When a v(Cd) center in ordered Hg₀.₅Cd₀.₅S [Pna2₁] (under the most favorable growth conditions for the defect) is calculated with r2SCAN+rVV10 with HSE06 band edges, the ΔEf(q = +4) with the Fermi energy at the VBM is 0.49 eV, the ΔEf(q = +3) with the Fermi energy at the VBM is 0.65 eV, the ΔEf(q = +2) with the Fermi energy at the VBM is 0.59 eV, the ΔEf(q = +1) with the Fermi energy at the VBM is 1.30 eV, the ΔEf(q = 0) with the Fermi energy at the VBM is 1.67 eV and the ΔEf(q = -1) with the Fermi energy at the VBM is 2.69 eV. When a Rh(La) center in LaRhO₃ [Pnma] is calculated with r2SCAN with HSE06 band edges, the (0/-1) charge transition level above the VBM is 1.57 eV and the (0/-1) charge transition level below the CBM is 0.57 eV. We ran r²SCAN on the BaPtZnSn₂(001) surface [P4/nmm] (outermost layer Pt, subsurface 2 Sn) and found that its vacuum work function is 4.94 eV. When Hg(AsF₆)Br [P1] is calculated with r2SCAN+rVV10, the E_above_hull is 0.0 meV per atom, the cohesive energy (E_coh) is 3.11 eV/atom, the crystal density is 5.43 g/cm3 and the formation enthalpy with spin-orbit coupling is -1.931 eV/atom. When a Ga(Ge) center in ordered GeSe₀.₂₅S₀.₇₅ [P1̄] (Wyckoff 2i, at 0.38 0.25 0.88 in direct coordinates) is calculated with r2SCAN+rVV10 with HSE06 band edges, the unpaired electron number in the q = 0 state is 1 and the unpaired electron number in the q = -1 state is 0.00. When an Al(Mg) center in cubic Mg₂Sn (under the most favorable growth conditions for the defect) is calculated with r2SCAN with HSE06 band edges, the defect formation enthalpy with the Fermi energy at midgap is 0.68 eV. When the TiCoAs(100) surface [Pnma] (outermost layer Ti, subsurface Co) is calculated with r²SCAN, the surface energy per unit area is 2.31 J/m². When migration of the P interstitial in β-Si₃N₄ (singly negative) is calculated with RPA+ on HSE06's orbitals (remark: this method missed its lab check), the migration energy along the [0 0 1] direction is 0.64 eV. We ran HSE on N on O's site in PtP2O6 [Pmna] (site 4g at 0.25 0.35 0.25) (remark: further charges may be stable) and found that its (0/-1) charge transition level above the VBM is 0.61 eV and its (0/-1) charge transition level below the CBM is 3.78 eV. We ran r2SCAN with HSE06 band edges on a Mg(Sc) center in ScVO₄ [Cmcm] and found that its no-phonon line energy for electron trapping by the defect in charge state 0 is 3.71 eV, its relaxation energy for electron capture in charge state 0 is 1.07 eV, its mean phonon energy ħω for electron capture at q = 0 is 84 meV, its Huang–Rhys factor S (lower bound, electron capture, q = 0) is 12.8, its classical activation energy for non-radiative electron capture by a centre of charge 0 is 1.62 eV and its emission maximum assuming radiative electron capture by a center of charge 0 is 2.64 eV. We ran HSE on the BaAl(BO₃)F₂(0001) surface [P6̄2c] (outermost layer F, subsurface Ba, from the bulk band edges) and found that its E_vac − E_CBM is -1.04 eV. We ran r²SCAN on the La₄Mg₇Ge₆(100) surface [C2/m] (outermost layer La, subsurface Mg) and found that its surface relaxation Δz of the outer La atoms (relative to the slab center, outward positive) is -0.09 Å.